With hybrid DFT (HSE06), we obtain for ZnGaNO (space group Pca21) a computed smallest direct gap of 2.645 eV.